## ALD surface step CH3OH* + F* → CH3O* + HF* on Mo(321) with 10.8 nm⁻² of preadsorbed F, 1.11 nm² cell
RPBE//rev-vdW-DF2 results
remark: not checked against measurements
surface reaction energy ΔE, each adsorbate in its own cell: -0.11 eV

## α-cristobalite SiO2(101) slab with single (Q3) silanols at a coverage of 4.9 nm⁻², O atom (in Cl3HMoO2; bonded to H, O and Mo; donating an H bond to O) of the adsorbed product of the step O-MoCl4* + H2O2 → O-MoCl3(OOH)* + HCl (earlier: MoCl5 binds at O-H and loses Cl as HCl), coverage 0.61 per nm²
PBEsol ΔSCF on r²SCAN+rVV10 geometries results
remark: not checked against measurements; the product may have lower forms; less sure, as electrons probably drifted into a level that the hole pulls down
O 1s binding energy shift relative to the O atom bonded to H and O in gas-phase H2O2: -0.71 eV